DFT-PBE predicts that Sr2OI2 (Cmmm) (remark: doubtful: it includes the strain energy of another functional's geometry) has an E_form of -2.01 eV/atom.

DFT-PBEsol gives trigonal MgZnNF (#156) (remark: without LO-TO splitting) a highest Γ-point phonon frequency of 646 cm⁻¹.

DFT-PBEsol predicts that tetragonal MgZnO2 (#115) has an E_form of -2.05 eV/atom.

LAK gives orthorhombic Ga2AsCl (#31) (+1.12% shear deformation between [001] and [010]) a theoretical bandgap energy of 0.17 eV.

optB88-vdW predicts that rhombohedral ScAlN2 (#166) (uniaxial strain ε = +2% along [11-20]) has a theoretical direct gap Eg,dir of 2.591 eV.

SevenNet-l3i5 (machine-learned potential) gives rhombohedral TlBiSe2 (#166) ((0001) biaxial strain, ε = +2%) an E_strained − E_unstrained of 3.591 meV per atom and an average in-plane stress (σxx + σyy)/2 (tensile > 0) of 0.931 GPa.

PET-OMat-S (machine-learned potential) predicts that hexagonal Y2O2S ((11-20) biaxial strain, ε = +2%) has an atomic volume of 17.0 A^3/atom.

PET-OMat-S (machine-learned potential) gives TaGeC2 (P3m1) a bulk elastic modulus of 177 GPa.